DFT results

[PBEsol] Br2ClHNa4 in P2/m: harmonic mean of the directional hole effective masses = 2.055 m_e
[TASK] CsPbBiI6 in P312 (remark: doubtful): harmonic mean of the directional hole effective masses = 7.925 m_e
[LDA] ordered GaSe0.25S0.75 in Cm: harmonic mean of the directional hole effective masses = 0.306 m_e
[r2SCAN] AuCl4Cs5 in I4/mmm: harmonic mean of the directional hole effective masses = 0.780 m_e
[GLLB-SC] Cd3ZnSe2Te2 in P3m1: harmonic mean of the directional hole effective masses = 0.261 m_e
[AM05] F8KRbSb2 in C2 (remark: doubtful): harmonic mean of the directional hole effective masses = 4.981 m_e
[TASK] Cd4S3Te2Zn in R3m: harmonic mean of the directional hole effective masses = 0.368 m_e
[PBEsol] TaNb5N10 in Cm: harmonic mean of the directional hole effective masses = 0.539 m_e, shear modulus (VRH average) = 91.73 GPa, VRH-averaged elastic modulus E = 243.8 GPa, maximum zone-centre phonon frequency ω_max of the modelled cell = 840.5 1/cm, E_mix (ref. Ta3N5 and Nb3N5, both Cmcm) = 0.973 meV/atom, isotropic Poisson ratio (VRH) = 0.329
[r2SCAN] AgKPo in P4/nmm: harmonic mean of the directional hole effective masses = 0.221 m_e
[vdW-DF-cx] CdPb2Se4Sn in R3m (remark: doubtful: the gap is so narrow that the bands may be inverted): harmonic mean of the directional hole effective masses = 0.229 m_e
[r²SCAN+D4] In2Se2BrI in Cm (remark: doubtful): harmonic mean of the directional hole effective masses = 0.611 m_e
[PBEsol] AlBa2In3O8 in P3: harmonic mean of the directional hole effective masses = 0.894 m_e, maximum zone-centre phonon frequency ω_max of the modelled cell = 894.0 1/cm